rhombohedral WZr₁₅O₉N₁₆ (R3, No. 146) by r2SCAN → enthalpy of formation -2.33 eV per atom
Cs4ZrTiAs4 (I-4) by r2SCAN → enthalpy of formation -0.74 eV per atom